| formula | case | theory | remark | result |
|---|---|---|---|---|
| amorphous TiO2 with 4.1×10¹⁴ OH/cm² | reaction [C5H7O2]* + TiCl4 → Cl* + [C5H7O2]TiCl3* at a full inhibitor layer of acetylacetone (enol) (bound by Hacac + OH* → C5H7O2* + H2O; 2.0 per nm²), less one molecule per cell,, lateral cell area: 1.46 nm² | rev-vdW-DF2//r2SCAN+rVV10 | not checked against measurements; from a constrained structure, not a true saddle; one patch of a glass that a learned potential made | transition-state level, with the zero of energy at the separated reactants -0.11 eV; surface reaction barrier starting from the adsorbed state 0.56 eV |
| amorphous SiO2 with 4.1×10¹⁴ OH/cm² | reaction O-H* + Ru(EtCp)2 → O-Ru(EtCp)* + EtCpH (Ru(EtCp)2 = bis(ethylcyclopentadienyl)ruthenium) at a full inhibitor layer of benzoic acid (bound by PhCOOH + OH* → C7H5O2* + H2O; 3.4 per nm²), less one molecule per cell,, lateral cell area: 1.45 nm² | rev-vdW-DF2//r2SCAN+rVV10 | not checked against measurements; one patch of a glass that a learned potential made; the slab has a lower form | transition-state level, with the zero of energy at the separated reactants 2.63 eV; surface reaction barrier starting from the adsorbed state 3.77 eV; ΔE, separated reactants → adsorbed products 1.99 eV; energy of the separated products relative to the separated reactants 2.37 eV |
| clean (100)-oriented TiN surface | reaction Ru(EtCp)(NC4H4) → Ru(EtCp)* + NC4H4* (Ru(EtCp)(NC4H4) = (ethylcyclopentadienyl)(pyrrolyl)ruthenium) at a full inhibitor layer of acetylacetone (enol) (bound by Hacac → C5H7O2* + ½ H2; 3.4 per nm²), lateral cell area: 1.78 nm² | rev-vdW-DF2//r2SCAN+rVV10 | not checked against measurements; a surface atom is drawn up, over an unknown barrier; from a constrained structure, not a true saddle; its electronic state is in doubt | transition-state level, with the zero of energy at the separated reactants 6.31 eV; surface reaction barrier starting from the adsorbed state 6.81 eV; ΔE_TS, inhibited minus uninhibited surface, each at its best site 6.59 eV |
| bare W(110) | reaction Mo(MeCp)(CO)2(NO) → O* + C8H7MoNO2* (Mo(MeCp)(CO)2(NO) = dicarbonyl(methylcyclopentadienyl)(nitrosyl)molybdenum) at a full inhibitor layer of butanethiol (bound by BuSH → C4H9S* + ½ H2; 6.1 per nm²), less one molecule per cell,, 1.48 nm² cell | rev-vdW-DF2//r2SCAN+rVV10 | not checked against measurements; from a constrained structure, not a true saddle; the inhibitors move aside, over an unknown barrier; the reference layer relaxed to a lower form; the top may be a constrained point on the way into the layer | transition-state level, with the zero of energy at the separated reactants 1.48 eV |
| bare Cu(111) slab | reaction Ru(dmpd)2 → Ru(dmpd)* + dmpd* (Ru(dmpd)2 = bis(2,4-dimethylpentadienyl)ruthenium) at a full inhibitor layer of aniline (bound by aniline → C6H6N* + ½ H2; 5.4 per nm²), less one molecule per cell,, lateral cell area: 1.48 nm² | rev-vdW-DF2//r2SCAN+rVV10 | not checked against measurements; a surface atom is drawn up, over an unknown barrier; from a constrained structure, not a true saddle; the inhibitors move aside, over an unknown barrier | transition-state level, with the zero of energy at the separated reactants 2.95 eV; surface reaction barrier starting from the adsorbed state 3.47 eV; ΔE_TS, inhibited minus uninhibited surface, each at its best site 2.05 eV |
| non-crystalline Si3N4 with 4.3 surface NH2 and 4.3 surface NH per square nanometer | reaction N-H* + Hf(NMe2)4 → N-Hf(NMe2)3* + HNMe2 (Hf(NMe2)4 = tetrakis(dimethylamido)hafnium) at a full inhibitor layer of phenol (bound by phenol → C6H5O* + H*; 1.7 per nm²), lateral cell area: 1.16 nm² | ωB97M-V//r2SCAN+rVV10 | not checked against measurements; its edge-sharing tetrahedra may be unusually reactive; one patch of a glass that a learned potential made; the slab has a lower form | transition-state level, with the zero of energy at the separated reactants -0.26 eV; surface reaction barrier starting from the adsorbed state 0.98 eV; ΔE_TS, inhibited minus uninhibited surface, each at its best site 0.73 eV; ΔE, separated reactants → adsorbed products -0.98 eV; energy of the separated products relative to the separated reactants -1.17 eV |
| bare Mo(110) | reaction MoCl5 → MoCl4* + Cl* at a full inhibitor layer of FC6H4NH2 (bound by FC6H4NH2 → C6H5NF* + ½ H2; 2.6 per nm²), less one molecule per cell,, 1.54 nm² cell | optB88-vdW//r2SCAN+rVV10 | not checked against measurements; its electronic state is in doubt | transition-state level, with the zero of energy at the separated reactants -4.37 eV; surface reaction barrier starting from the adsorbed state 0.25 eV |
| bare NiAl(110) | reaction HfCl4 → HfCl3* + Cl* at a full inhibitor layer of butanethiol (bound by BuSH → C4H9S* + ½ H2; 6.5 per nm²), less one molecule per cell,, 0.92 nm² cell | r2SCAN+rVV10 | not checked against measurements; the reference layer relaxed to a lower form | transition-state level, with the zero of energy at the separated reactants 1.00 eV; surface reaction barrier starting from the adsorbed state 1.38 eV; ΔE_TS, inhibited minus uninhibited surface, each at its best site 2.17 eV; ΔE, separated reactants → adsorbed products -0.34 eV |
| clean distorted cubic-phase TaN(100) | reaction Hf(NMe2)4 → Hf(NMe2)3* + NMe2* (Hf(NMe2)4 = tetrakis(dimethylamido)hafnium) at a full inhibitor layer of aniline (bound by aniline → C6H6N* + ½ H2; 3.9 per nm²), less one molecule per cell,, lateral cell area: 1.54 nm² | rev-vdW-DF2//r2SCAN+rVV10 | not checked against measurements; a structure isn't fully relaxed; from a constrained structure, not a true saddle; its electronic state is in doubt; the ideal slab's distortion is peculiar to this cell; the true top may be higher | transition-state level, with the zero of energy at the separated reactants 2.50 eV; surface reaction barrier starting from the adsorbed state 3.33 eV; ΔE_TS, inhibited minus uninhibited surface, each at its best site 4.99 eV |
| clean, unfunctionalized surface of amorphous Al2O3 | reaction Ru(PhEt)(Et-chd) → Ru(PhEt)* + Et-chd (Ru(PhEt)(Et-chd) = (1-ethyl-1,4-cyclohexadiene)(ethylbenzene)ruthenium), lateral cell area: 1.11 nm² | r2SCAN+rVV10 | this method missed its lab check on barriers; a higher saddle may lie on the way; a lower path may exist; crowded by its periodic images; one patch of a glass that a learned potential made; the saddle may be that of another motion | transition-state level, with the zero of energy at the separated reactants 0.12 eV |
| bare Ru(0001) | reaction Hf(NMe2)4 → C8H23HfN4* + H* (by C-H scission; Hf(NMe2)4 = tetrakis(dimethylamido)hafnium) at a full inhibitor layer of 1-octanethiol (bound by OctSH → C8H17S* + ½ H2; 5.7 per nm²), less one molecule per cell,, 1.57 nm² cell | rev-vdW-DF2//r2SCAN+rVV10 | not checked against measurements; from a constrained structure, not a true saddle; the reference layer relaxed to a lower form | transition-state level, with the zero of energy at the separated reactants 2.91 eV; surface reaction barrier starting from the adsorbed state 3.46 eV; ΔE_TS, inhibited minus uninhibited surface, each at its best site 5.74 eV |
| amorphous HfO2 with 6.7×10¹⁴ OH/cm² | reaction O-H* + Hf(MeCp)2Me2 → O-Hf(MeCp)2Me* + CH4 (Hf(MeCp)2Me2 = dimethylbis(methylcyclopentadienyl)hafnium) at a full inhibitor layer of acetylacetone (enol) (bound by Hacac + OH* → C5H7O2* + H2O; 3.3 per nm²), lateral cell area: 1.19 nm² | rev-vdW-DF2//r2SCAN+rVV10 | not checked against measurements; from a constrained structure, not a true saddle; one patch of a glass that a learned potential made | transition-state level, with the zero of energy at the separated reactants 3.11 eV; surface reaction barrier starting from the adsorbed state 3.75 eV; ΔE_TS, inhibited minus uninhibited surface, each at its best site 3.40 eV |
| amorphous WO3 with 4.1 OH per nm² (a model of tungsten's native oxide), carrying the product of O-H* + Ru(EtCp)(dmpd) → O-Ru(EtCp)* + Hdmpd | reaction Ru(EtCp)* + H2 → RuH(EtCp)* + H* (with that H on an atom that held the fragment), lateral cell area: 1.46 nm² | rev-vdW-DF2//r2SCAN+rVV10 | not checked against measurements; one patch of a glass that a learned potential made; the precursor's own reaction is doubtful; the reference surface relaxed to a lower form | transition-state level, with the zero of energy at the separated reactants 0.86 eV; ΔE, separated reactants → adsorbed products 0.34 eV |
| native cobalt oxide, modelled as wurtzite CoO(0001) with 5.7 bridging OH/nm² | reaction Hf(NO3)4 → Hf(NO3)3* + NO3*, lateral cell area: 1.40 nm² | rev-vdW-DF2//r2SCAN+rVV10 | r2SCAN+rVV10 missed its lab check on barriers; a lower path may exist; this method nearly closes the oxide's gap | transition-state level, with the zero of energy at the separated reactants -1.56 eV |
| hydroxylated wurtzite ZnO(0001) (5.6 bridging OH/nm²) | reaction O-[C3H9Si]* + MoCl5 → O-MoCl4* + [C3H9Si]Cl at a full inhibitor layer of (dimethylamino)trimethylsilane (bound by SiMe3(NMe2) + H* → SiC3H9* + C2H7N; 2.8 per nm²), lateral cell area: 1.44 nm² | r2SCAN+rVV10 | not checked against measurements; a surface atom is drawn up, over an unknown barrier; may be too low, as electrons probably enter the slab's coarsely sampled conduction band; other bonds change too; the polar slab has an unscreened field; the top may be a constrained point on the way into the layer | transition-state level, with the zero of energy at the separated reactants 0.73 eV |